DFT results

pristine copper (100) substrate, surface Cu atom (bonded to 8 Cu, and to 2 Si of the adsorbate; 0.1 Å above the adsorbate-free surface's top heavy atom) beside reacted Si2H6 (split into 2 × SiH3 (on Cu)), coverage 0.99 per nm²; r2SCAN+rVV10 (remark: other products may be lower); smallest bonded Cu–Cu distance 2.49 Å; maximum Cu–Cu bond length 2.56 Å; d(Cu–Si_ads) 2.40 Å